Simulation summary

Compound  Symmetry  Case  Functional  Remark  Result  measured
Ag2MoO4  Fd-3m  (311) surface  r²SCAN+U+rVV10  may be polar  specific surface energy 0.67 J m⁻²  -
Sb3TeS2  P-3m1  -  r²SCAN+D4  -  shear modulus of elasticity 19 GPa; Young modulus 48 GPa  -
AgMg₂GaS₄  Pmn2₁  -  an optimally tuned hybrid (PBE-based, with a spin-orbit correction)  -  computed band gap indirectness (E_dir − Eg) from the optimally tuned hybrid 0.00 eV  -
four-layer hexagonal BaRuO₃  -  (101̄2) surface plane  r2SCAN meta-GGA  -  specific surface energy 1.14 J m⁻²  -
Ba₄VN₄  P1̄  -  r2SCAN meta-GGA  -  elongation ratio of the Wulff shape 1.573; flatness of the crystal's equilibrium form 1.16; area fraction of the dominant facet family in the Wulff shape 28 %; area-weighted mean surface energy from the Wulff construction 0.45 J m⁻²; formation energy at a particle size of 5 nm -0.949 eV atom⁻¹; sphericity Ψ of the equilibrium particle shape 0.88  -
Ru₃P₂  P4̄m2  -  r2SCAN meta-GGA  -  enthalpy of formation -0.32 eV atom⁻¹  -
MnFe₂Co  I4/mmm  -  r2SCAN meta-GGA  -  crystal density 7.98 g/cm3; energy relative to the most stable decomposition products 195 meV/atom; cohesive energy 4.28 eV atom⁻¹; Fermi-level density of states 0.53 per eV per atom  -
CaPdO₂  C2/m  -  r2SCAN meta-GGA  -  net magnetic moment μ 0.00 μB per atom  -
KLiO  P4/nmm  -  TDDFT on the F centre (PBE0, in an embedded cluster)  -  TDDFT mean energy of the F-centre absorption band 3.89 eV; lowest F-center absorption energy (TDDFT) 3.519 eV; F-centre absorption band splitting by time-dependent density functional theory 0.55 eV  -
BaMg₃In₉  C2/m  -  r2SCAN meta-GGA  -  crystal density 6.06 g/cm3; energy relative to the most stable decomposition products 50 meV/atom; cohesive energy 2.43 eV atom⁻¹; Fermi-level density of states 0.40 per eV per atom  -
Zn₁₆AsSe₁₅  Cm  -  r²SCANh  -  enthalpy of formation -0.82 eV atom⁻¹  -
Sr₂GaTaO₆  I4/m  -  HSE06 hybrid DFT  -  computed Eg (direct) 5.73 eV  -
Fe8Ni  I4/mmm  -  r2SCAN meta-GGA  -  crystal density 8.02 g/cm3; energy relative to the most stable decomposition products -3 meV/atom; cohesive energy 4.71 eV atom⁻¹; Fermi-level density of states 0.41 per eV per atom  -
AgZn₂InPo₄  I4̄2m  -  HSE06 hybrid DFT  -  computed Eg (direct) 0.08 eV  -
ZnSnSb₂  I4̄2d  treated as non-magnetic  r²SCAN+rVV10  -  enthalpy of formation -0.08 eV atom⁻¹  -
ZrTi4N6  C2/m  -  r2SCAN meta-GGA  -  enthalpy of formation -1.75 eV atom⁻¹  -
Li₂GeTe₃  Cmc2₁  -  r²SCAN+rVV10  -  enthalpy of formation -0.58 eV atom⁻¹  -
ZnAl₂S₄  I4̄  -  r2SCAN meta-GGA  -  enthalpy of formation -1.20 eV atom⁻¹  -
Tl₄Nb₄O₁₃  F4̄3m  -  r²SCAN+rVV10  -  enthalpy of formation -2.25 eV atom⁻¹  -
Co₇Ni₃  Amm2  -  r2SCAN meta-GGA  -  average volume per atom 10.6 A^3/atom  -
γ-brass Au₅Cd₈  -  -  r2SCAN meta-GGA  -  net magnetic moment μ 0.00 μB per atom  -
BaPdGe2  Cmcm  (110) surface, slab: large  the study of adsorption in BEEF-vdW (on RPBE's structures)  -  BEEF-vdW ensemble spread of the C* binding energy 0.24 eV; Bayesian error estimate for the CH₃ adsorption energy (BEEF-vdW) 0.12 eV; BEEF-vdW ensemble uncertainty in the adsorption energy difference between C and CH₃ 0.27 eV  -
U₂PtAl₃  P6₃/mmc  (101̄0) surface plane  r2SCAN meta-GGA  on (10−10), next to Al and U  DFT-r2SCAN reaction barrier for N₂ dissociation from the adsorbed molecular precursor 0.80 eV; EFS(N₂ dissociation, adjacent fragments, r²SCAN) -4.53 eV  -
CaGeSe₂  Pnma  -  HSE06 hybrid DFT  -  computed Eg (direct) 1.65 eV; computed Eg (with SOC) 1.61 eV  -
SrGa(HAsO₄)(AsO₄)·2H₂O  P2₁  (100) surface plane  r²SCAN+rVV10  -  specific surface energy 0.77 J m⁻²  -
Zr7OsPd16Ga8  Fm-3m  -  r2SCAN meta-GGA  -  enthalpy of formation -0.63 eV atom⁻¹  -
Fe4GaAl3  Pmmm  -  r2SCAN meta-GGA  -  shear modulus of elasticity 80 GPa; Young modulus 202 GPa  -
SrY₂O₄  Pnma  (010) surface plane  r2SCAN meta-GGA  -  ionization potential (semilocal DFT) 4.60 eV; depth of the conduction band minimum below the vacuum level in semilocal DFT 0.31 eV  -
Sc₂ZrOs₂Cd  P3̄m1  -  r2SCAN meta-GGA  -  net magnetic moment μ 0.00 μB per atom  -
Cd2Ta2O7  Fd-3m  interstitial Mg  a hydrogen-like model (on r²SCAN's band mass)  a hydrogen-like estimate  depth of the donor charge transition level from the CBM 0.00 eV; deepest defect level measured from the nearest band edge 0.00 eV  -
Pr2O3  Ia-3  -  r2SCAN meta-GGA  -  enthalpy of formation -3.58 eV atom⁻¹  formation enthalpy = -1827.6 kJ/mol (cubic, 298 K)
GdFe₄Al₈  I4/mmm  -  r2SCAN meta-GGA  -  largest site-resolved magnetic moment 7.19 Bohr magnetons; saturation magnetic polarisation Js 0.00 T; Fermi-level spin polarization magnitude 43 %; energy advantage of parallel spin alignment over the best alternative arrangement -25 meV per magnetic atom  -